Computed values

amorphous In-Zn oxide (In:Zn = 5:1), O atom (neighbours Zn at 2.06 Å (which has 5 O), In at 2.15 Å (5 O), In at 2.24 Å (6 O), In at 2.40 Å (5 O); 3.84 Å from the defect) at an O vacancy (charge 0; the missing O was bonded to 4 In; nearest metals In at 1.8 Å, In at 2.0 Å, In at 2.8 Å, In at 2.8 Å and In at 3.7 Å), 1 eV broadening, energy scale calibrated to ZnO's measured peak by r2SCAN with a full core hole (remark: not checked against measurements; a learned potential made the glass; the structure isn't a minimum in HSE06; it may ionize in a larger cell; includes a lasting rearrangement of the glass) → O K-edge σ_abs at peak 1 of 3 0.94 Mb, X-ray absorption cross-section σ at the 2nd of 3 O K-edge peaks 0.87 Mb, σ_peak (O K-edge XAS, peak 3 of 3) 0.78 Mb
a-InGaZnO4 at a low density of 5.24 g/cm³, O atom (of a hydroxyl; neighbours In at 2.13 Å (which has 5 O), In at 2.19 Å (6 O); H at 0.987 Å; 0.99 Å from the defect) at interstitial H (charge +1; as a hydroxyl; nearest metals In at 2.6 Å, In at 2.6 Å, In at 2.9 Å, Ga at 3.1 Å and In at 3.1 Å), broadening of 1 eV, energy axis shifted so the ZnO peak matches experiment by LAK with a full core hole on r2SCAN geometries (remark: not checked against measurements; a learned potential made the glass) → O K-edge σ_abs at peak 1 of 2 0.93 Mb, X-ray absorption cross-section σ at the 2nd of 2 O K-edge peaks 1.39 Mb
amorphous In-Ga-Zn-O (In:Ga:Zn = 2:1:3), O atom (neighbours Ga at 1.85 Å (which has 4 O), In at 2.03 Å (4 O), In at 2.18 Å (5 O); 2.21 Å from the defect) at an O vacancy (charge +2; the missing O was bonded to 3 In and 1 Ga; nearest metals In at 2.2 Å, In at 2.3 Å, In at 2.5 Å, Ga at 2.6 Å and Ga at 3.1 Å), broadening of 1 eV, energy axis shifted so the ZnO peak matches experiment by r2SCAN with half a core hole (remark: not checked against measurements; a learned potential made the glass) → O K-edge σ_abs at peak 1 of 4 0.78 Mb, X-ray absorption cross-section σ at the 2nd of 4 O K-edge peaks 0.73 Mb, σ_peak (O K-edge XAS, peak 3 of 4) 1.11 Mb, O K-edge XAS peak cross-section (peak 4 of 4) 0.56 Mb
amorphous Ga-Zn-O with Ga:Zn = 5:1, O atom (neighbours Ga at 1.84 Å (which has 4 O), Ga at 1.88 Å (5 O), Ga at 1.93 Å (5 O)), defect-free, melt-quenched sample 8, broadened by 1 eV, energy scale aligned to the experimental peak of ZnO by LAK with a full core hole on r2SCAN geometries (remark: not checked against measurements; a learned potential made the glass) → O K-edge σ_abs at peak 1 of 2 1.08 Mb, X-ray absorption cross-section σ at the 2nd of 2 O K-edge peaks 0.88 Mb
amorphous In-Ga-Zn oxide (In:Ga:Zn = 2:3:1), O atom (neighbours Ga at 1.94 Å (which has 5 O), Ga at 2.06 Å (5 O), In at 2.23 Å (5 O), In at 2.37 Å (6 O)), defect-free, quenched sample 8, 1 eV broadening, energy scale calibrated to ZnO's measured peak by r2SCAN with a full core hole (remark: not checked against measurements; a learned potential made the glass) → O K-edge σ_abs at peak 1 of 4 1.42 Mb, X-ray absorption cross-section σ at the 2nd of 4 O K-edge peaks 0.71 Mb, σ_peak (O K-edge XAS, peak 3 of 4) 0.68 Mb, O K-edge XAS peak cross-section (peak 4 of 4) 0.38 Mb
amorphous In-Ga-Zn-O (In:Ga:Zn = 1:4:1), O atom (neighbours Ga at 1.80 Å (which has 4 O), Ga at 1.81 Å (4 O)), quench 4, defect-free, rearranged to lower energy, 1 eV broadening, energies calibrated to expt. ZnO peak by r2SCAN with a full core hole (remark: not checked against measurements; a learned potential made the glass) → O K-edge σ_abs at peak 1 of 2 1.13 Mb, X-ray absorption cross-section σ at the 2nd of 2 O K-edge peaks 0.74 Mb
amorphous In-Ga-Zn-O (In:Ga:Zn = 1:1:2), O atom (neighbours Ga at 1.82 Å (which has 4 O), Zn at 2.06 Å (4 O), Zn at 2.06 Å (4 O), Zn at 2.07 Å (4 O)), defect-free, melt-quenched sample 7, broadened by 1 eV, energy scale aligned to the experimental peak of ZnO by LAK with a full core hole on r2SCAN geometries (remark: not checked against measurements; a learned potential made the glass) → O K-edge σ_abs at peak 1 of 3 1.05 Mb, X-ray absorption cross-section σ at the 2nd of 3 O K-edge peaks 0.70 Mb, σ_peak (O K-edge XAS, peak 3 of 3) 0.46 Mb
amorphous Ga-Zn oxide (Ga:Zn = 1:1), O atom (of a hydroxyl; neighbours Ga at 1.88 Å (which has 5 O), Zn at 2.02 Å (4 O); H at 0.994 Å; 0.99 Å from the defect) at interstitial H (charge +1; as a hydroxyl; nearest metals Zn at 2.2 Å, Ga at 2.3 Å, Zn at 2.4 Å, Zn at 2.6 Å and Ga at 2.6 Å), 1 eV broadening, energy scale calibrated to ZnO's measured peak by r2SCAN with a full core hole (remark: not checked against measurements; a learned potential made the glass) → absorption cross-section at the only O K-edge peak 1.62 Mb